DFT results

[r2SCAN+D3(BJ)] MoReS2Se2 [Pm], sheet, 1 layer: electron work function = 4.46 eV
[DFT-LDA] monoclinic GeMnSe4 [P2/m], isolated sheet, 1L: electron work function = 5.74 eV
[r2SCAN+SOC] monoclinic Nb2Ta2Ti(100) surface [C2/m], 13.4 Å thick film: electron work function = 3.89 eV
[WC] Nb2WMo, (110) film, about 9 Å thick: electron work function = 4.82 eV
[r2SCAN meta-GGA] rhombohedral Cr2GaN(11-20) surface [R3m], 4.2 Å thick film (remark: doubtful): electron work function = 4.35 eV
[DFT (PBEsol)] tetragonal Cr2N2TiW(110) surface [P4mm], 8.3 Å thick film: electron work function = 4.01 eV
[vdW-DF3-opt1] tetragonal ordered W0.5Mo0.5Ge2(110) surface [P4/mmm], 9.3 Å thick film: electron work function = 4.59 eV
[DFT-LDA] trigonal ordered Zr0.5Ti1.5CS(11-20) surface [P3m1], 8.1 Å thick film: electron work function = 3.85 eV
[r2SCAN meta-GGA] W2Rh3Zn [P4/mmm], (110) surface, 7.8 Å film: electron work function = 4.73 eV
[r2SCAN meta-GGA] hexagonal Au3Mn(0001) surface [P6_3/mmc], 9.4 Å thick film (remark: not the ground state): electron work function = 4.78 eV
[TM] cubic platinum digermanide (PtGe2) [Fm-3m], (110) surface plane, 10.6 Å thick film: electron work function = 4.70 eV
[DFT (PBEsol)] monoclinic Al4Ge2La3(010) surface [C2/m], 8.6 Å thick film: electron work function = 3.87 eV
[DFT (PBEsol)] monoclinic Ca5Pt2(001) surface [C2/c], 7.5 Å thick film: electron work function = 2.89 eV
[HSE06 hybrid DFT] Au2Ga5, slab model of the (001) surface, ca. 10 Å thick, in the ordered crystal's own setting, outermost Au sites occupied by Ag: electron work function = 4.23 eV
[HSE06 hybrid DFT] orthorhombic Pt5Ti(100) surface [Cmmm], 5.8 Å thick film: electron work function = 5.08 eV
[r2SCAN meta-GGA] tetragonal AlGa2(001) surface [P4/mmm], 18.4 Å thick film (remark: doubtful): electron work function = 4.37 eV